Task: estimate the DLPNO-CCSD(T)/CBS//B3LYP-D4 plus ωB97M-V/SMD solvation result for the silicon nitride wet-etch step in which H2O cleaves the Si-N bond of the model cluster Si(NH2)3-NH2 in aqueous solution (3 further explicit waters, in pure water, an alternative to the lowest path found, associative path) (remark: this method missed its lab check; ωB97M-V's Si-N barriers are far below those from measured etch rates).
Answer: Gibbs energy barrier at 25 °C (largest rise from the reactants or any minimum reached first) 85.7 kJ/mol

Task: estimate the LC-ωPBE-D3(BJ)/SMD//B3LYP-D4 result for the aqueous reaction between HF and SiH3-Cl that breaks the Si–Cl bond (3 further explicit waters, etchant at 1 mol/L, associative path) (remark: this method missed its lab check; rough, as its top isn't a saddle).
Answer: Gibbs energy barrier at 25 °C (largest rise from the reactants or any minimum reached first) 43.2 kJ/mol and log10 of the Eyring rate per bond in s⁻¹ (25 °C, 1 mol/L of etchant) 5.2

Q: What does ωB97M-V/C-PCM//B3LYP-D4 give for the aqueous cleavage of the Si-O bond of Si(CH=CH2)(OH)2-OSiH3 (a cluster model of a low-k film or a silane's monolayer) by H3PO4 (3 further explicit waters, etchant at 1 mol/L, a second alternative to the lowest path found, associative path) (remark: this method missed its lab check)?
A: The Gibbs energy barrier at 25 °C (largest rise from the reactants or any minimum reached first) is 98.0 kJ/mol.

Q: What does r2SCAN-D4/SMD//B3LYP-D4 give for the aqueous cleavage of the Si-O bond of Si(CH2SiH3)(OH)2-OSiH3 (a cluster model of a low-k film or a silane's monolayer) by acid hydrolysis with H3O⁺ (3 further explicit waters, etchant at 1 mol/L, an alternative to the lowest path found, direct path with no adduct) (remark: this method missed its lab check; probably too high, as the hydronium must stay beside the bond)?
A: The Gibbs energy barrier at 25 °C (largest rise from the reactants or any minimum reached first) is 95.4 kJ/mol.

Task: estimate the PBE0-D3(BJ)/SMD//B3LYP-D4 result for the aqueous cleavage of the Si-O bond of Si(CH3)3-OSi(OH)3 (a cluster model of a silylated oxide or low-k film) by water (helped by acetic acid) (3 further explicit waters, etchant at 1 mol/L, direct path with no adduct) (remark: this method missed its lab check).
Answer: Gibbs energy barrier at 25 °C (largest rise from the reactants or any minimum reached first) 91.1 kJ/mol and log10 of the Eyring rate per bond in s⁻¹ (25 °C, 1 mol/L of etchant) -3.2

Task: estimate the ωB97M-V/C-PCM//B3LYP-D4 result for the aqueous cleavage of the Si-Si bond of SiH2-SiH2 in the ring SiH2(SiH2)5 (a cluster model of amorphous silicon) by water (3 further explicit waters, in pure water, associative path) (remark: this method missed its lab check).
Answer: Gibbs energy barrier at 25 °C (largest rise from the reactants or any minimum reached first) 144.6 kJ/mol and log10 of the Eyring rate per bond in s⁻¹ (25 °C, in pure water) -12.5

Q: What does ωB97M-V/C-PCM//B3LYP-D4 give for the aqueous cleavage of the Si-O bond of Si(OH)F2-OSiH3 (a cluster model of SiO2) by water (3 further explicit waters, in pure water, associative path) (remark: this method missed its lab check)?
A: The Gibbs energy barrier at 25 °C (largest rise from the reactants or any minimum reached first) is 45.1 kJ/mol and the log10 of the Eyring rate per bond in s⁻¹ (25 °C, in pure water) is 4.9.

Q: What does ωB97M-V/SMD//B3LYP-D4 give for the cleavage of the Si–H bond in the Si(OSiH3)(SiH3)2–H cluster model of native silicon oxide by OH⁻ in aqueous solution (3 further explicit waters, etchant at 1 mol/L, associative path) (remark: this method missed its lab check; rough, as its top isn't a saddle)?
A: The Gibbs energy barrier at 25 °C (largest rise from the reactants or any minimum reached first) is 36.5 kJ/mol and the log10 of the Eyring rate per bond in s⁻¹ (25 °C, 1 mol/L of etchant) is 6.4.

Task: estimate the PBE0-D3(BJ)/SMD//B3LYP-D4 result for the aqueous oxidation of the Si-H bond of Si(OSiH3)3-H (a cluster model of silicon's native oxide) by H2O2 with HCl (3 further explicit waters, etchant at 1 mol/L, its parts already together, multistep oxidation) (remark: this method missed its lab check).
Answer: Gibbs energy barrier at 25 °C (largest rise from the reactants or any minimum reached first) 111.7 kJ/mol and log10 of the Eyring rate per bond in s⁻¹ (25 °C, 1 mol/L of preassociated etchant) -6.8

Task: estimate the LC-ωPBE-D3(BJ)/SMD//B3LYP-D4 result for aqueous-phase scission of the silicon–oxygen bond in SiF3-OSi(OSiH3)3 (a molecular model for SiO2) by H3PO4 (3 further explicit waters, etchant at 1 mol/L, associative path) (remark: this method missed its lab check).
Answer: Gibbs energy barrier at 25 °C (largest rise from the reactants or any minimum reached first) 47.4 kJ/mol and log10 of the Eyring rate per bond in s⁻¹ (25 °C, 1 mol/L of etchant) 4.5

Task: estimate the DLPNO-CCSD(T)/CBS//B3LYP-D4 plus ωB97M-V/SMD solvation result for the rupture of the silicon–silicon bond in a Si(SiH3)F2-SiH3 cluster representing silicon by two molecules of HF in aqueous medium (3 further explicit waters, etchant at 1 mol/L, its parts already together, an alternative to the lowest path found, associative path) (remark: this method missed its lab check; the vibrations don't confirm a saddle).
Answer: Gibbs energy barrier at 25 °C (largest rise from the reactants or any minimum reached first) 103.7 kJ/mol

Task: estimate the ωB97M-V/C-PCM//B3LYP-D4 result for the Si–N bond-breaking reaction of Si(NHSiH3)2(OH)-NHSiH3 (a cluster representing silicon nitride) with HF and H3PO4 in water (3 further explicit waters, etchant at 1 mol/L, its parts already together, an alternative to the lowest path found, associative path) (remark: this method missed its lab check; ωB97M-V's Si-N barriers are far below those from measured etch rates).
Answer: Gibbs energy barrier at 25 °C (largest rise from the reactants or any minimum reached first) 56.3 kJ/mol